Computed values

compound	system	method	remark	result
OH-terminated a-SiO₂, 4.1 OH/nm²	etch step (*O)SiF3 + H2O(g) → *OH + SiF3(OH)(g) (H2O breaking the last Si-O back bond; once the site has reacted with 2 HF), at a site where one Si atom starts bonded to F at 1.57, F at 1.57, F at 1.57, O at 1.59 Å, 1.45 nm² cell	rev-vdW-DF2//r2SCAN+rVV10	not checked against measurements; one patch of a glass that a learned potential made; one site of one small amorphous model; the surface is metastable, as it has a lower form	ΔE_ads before reaction (negative if bound) -0.81 eV; reaction energy from the separated reactants to the separated products 0.23 eV; reaction energy from the separated reactants to the separated products, at the best site found 0.23 eV; energy of the adsorbed products relative to the separated reactants, before desorption -0.39 eV; desorption energy of the gaseous reaction product 0.61 eV
bare (1̄11) surface of monoclinic HfO₂	ligand transfer O* + CF4 → O-CF3* + F*, which hands F to a top Hf atom (originally bonded to 6 O), 1.31 nm² cell	r2SCAN+rVV10	not checked against measurements	ΔE_ads before reaction (negative if bound) -0.43 eV; reaction energy referenced to the separated reactants -2.22 eV
H:Si(111) surface	reaction SiHCl(g) + H* → SiH2Cl* (insertion in a surface bond) at a surface Si atom, 1.15 nm² cell	HSE06-D3(BJ)//r2SCAN+rVV10 with a CCSD(T) cluster correction	not checked against measurements	ΔE_ads of the pre-reaction complex (negative when bound) -0.53 eV; reaction energy ΔEr with respect to the isolated reactants -2.45 eV
NH₂/NH-terminated β-Si₃N₄(0001) (6.0 NH₂ nm⁻², 6.0 NH nm⁻²)	reaction N-Hf(NH2)(NEtMe)2* + NH3 → N-Hf(NH2)2(NEtMe)* + HNEtMe (co-reactant's ligand exchange; following N-H* + Hf(NEtMe)4 → N-Hf(NEtMe)3* + HNEtMe and then N-Hf(NEtMe)3* + NH3 → N-Hf(NH2)(NEtMe)2* + HNEtMe; the grafted Hf is bonded to one NH and one NH2 of the surface), 1.50 nm² cell	RPBE//r2SCAN+rVV10	not checked against measurements	adsorption energy of the reactant before it reacts (negative values mean binding) -0.06 eV; reaction energy from separated reactants to separated products -0.51 eV; reaction energy at the most stable site found, from separated reactants to separated products -0.24 eV; E(adsorbed products) − E(separated reactants), before desorption 0.09 eV; energy cost of desorbing the gaseous product from the surface -0.60 eV
clean Si(001) 2×1	reaction GeH4(g) → GeH3* + H* (dissociative adsorption; GeH3 goes to the Ge atom and H to the Si atom) at neighbouring atoms of two dimers in one row (bare Si and bare Ge), 2.36 nm² cell	rev-vdW-DF2//r2SCAN+rVV10	not checked against measurements	adsorption energy of the reactant before it reacts (negative values mean binding) -0.40 eV
adsorbate-free Mo(110)	reaction TiCl4 → TiCl3* + Cl* (dissociative adsorption), 1.12 nm² cell	r2SCAN+rVV10	not checked against measurements	adsorption energy of the reactant before it reacts (negative values mean binding) -3.96 eV; product energy referenced to the separated reactants, at the energetically preferred site found -3.95 eV
otherwise clean GaN(101̄0) under +3.0% in-plane strain	reaction NH3(g) + CH3* → NH2* + CH4(g) (exchange with a surface group; the molecule's H atom bonds to the surface group's C atom, and the rest of the molecule stays on the surface) at a surface Ga atom, a neighbouring N bears H, 1.40 nm² cell	ωB97M-V//r2SCAN+rVV10	not checked against measurements	adsorption energy of the reactant before it reacts (negative values mean binding) -1.57 eV; reaction energy from separated reactants to separated products 0.14 eV; E(adsorbed products) − E(separated reactants), before desorption -0.23 eV; energy cost of desorbing the gaseous product from the surface 0.37 eV
clean Ge(001) 2×1	reaction PH3(g) → PH2* + H* (dissociative adsorption; PH2 goes to the Ga atom and H to the Ge atom) at the two atoms of one dimer (bare Ge and bare Ga), 2.56 nm² cell	r2SCAN+rVV10	not checked against measurements; the adsorbed state is at another site	adsorption energy of the reactant before it reacts (negative values mean binding) -1.05 eV
clean Si(001)-2×1, with one Ga atom just under the site	reaction AsH3(g) → AsH2* + H* (dissociative adsorption) at the two atoms of one dimer (bare Si and bare Si), 2.36 nm² cell	r2SCAN+rVV10	not checked against measurements; the adsorbed state is at another site	adsorption energy of the reactant before it reacts (negative values mean binding) -0.99 eV
Ge(100)-(2×1):Br with one Br per dimer atom	etch step (*Ge)2(*GeBr)GeBr + HBr(g) → (*Ge)2GeBr2 + *GeHBr (HBr breaking the Ge-Ge dimer bond), 1.28 nm² cell	HSE06-D3(BJ)//r2SCAN+rVV10	not checked against measurements	ΔE_ads prior to reaction (< 0 when bound) -0.23 eV; ΔE_rxn from isolated reactants to product 0.34 eV
NiCl₂(101̄4) facet	ligand transfer Cl* + HI → I* + HCl, which hands I to a top Ni atom (originally bonded to 5 Cl), 1.44 nm² cell	r2SCAN+rVV10	not checked against measurements	ΔE_ads before reaction (negative if bound) -0.43 eV; reaction energy from the separated reactants to the separated products -0.07 eV; energy of the adsorbed products relative to the separated reactants, before desorption -0.39 eV; desorption energy of the gaseous reaction product 0.32 eV
amorphous AlOF	ligand transfer F* + AlCl(CH3)2 → Cl* + AlF(CH3)2, which hands Cl to a top Al atom (originally bonded to 4 F and 2 O), 1.39 nm² cell	rev-vdW-DF2//r2SCAN+rVV10	not checked against measurements; one site of one small amorphous model; the starting site has a lower form	ΔE_ads before reaction (negative if bound) -1.39 eV; reaction energy from the separated reactants to the separated products 0.26 eV; energy of the adsorbed products relative to the separated reactants, before desorption -1.54 eV; desorption energy of the gaseous reaction product 1.80 eV; energy change of reaction at infinite separation of reactants and products, using the lowest-energy form of the surface found 0.08 eV
F-terminated β-Ga₂O₃(010) (11.6 F/nm²)	ligand transfer F* + HBr → Br* + HF, which hands Br to a top Ga atom (originally bonded to 3 F and 2 O), 1.37 nm² cell	RPBE//r2SCAN+rVV10	not checked against measurements; the surface is metastable, as it has a lower form	ΔE_ads before reaction (negative if bound) 0.01 eV; reaction energy from the separated reactants to the separated products -0.39 eV; energy of the adsorbed products relative to the separated reactants, before desorption -0.80 eV; desorption energy of the gaseous reaction product 0.42 eV
4H-SiC(0001) with H on all other sites	reaction C3H8(g) → CH(CH3)2* + H* (dissociative adsorption) at two neighbouring top atoms (bare Si and bare Si), 0.98 nm² cell	r2SCAN+rVV10	not checked against measurements; its electronic state is in doubt	adsorption energy of the reactant before it reacts (negative values mean binding) -0.24 eV; energy of reaction, from isolated reactants to product -2.36 eV
a-Si₂N₂O (1.7 NH₂ nm⁻², 3.4 OH nm⁻², 3.4 NH nm⁻²)	etch step (*NH)2(*O)SiF + H2O(g) → (*NH)(*O)SiF(OH) + *NH2 (H2O breaking the Si-N back bond), at the Si that starts bonded to F at 1.59, O at 1.64, N at 1.69 and N at 1.71 Å, whose 1.71 Å bond breaks, 1.18 nm² cell	r2SCAN+rVV10	not checked against measurements; one patch of a glass that a learned potential made; one site of one small amorphous model; the surface is metastable, as it has a lower form	ΔE_ads prior to reaction (< 0 when bound) -0.59 eV
MgCl2(10-14)	ligand transfer Cl* + Al(CH3)3 → CH3* + AlCl(CH3)2, which hands CH3 to a top Mg atom (originally bonded to 5 Cl), 1.56 nm² cell	RPBE//r2SCAN+rVV10	not checked against measurements	ΔE_ads before reaction (negative if bound) -0.04 eV; reaction energy from the separated reactants to the separated products 0.85 eV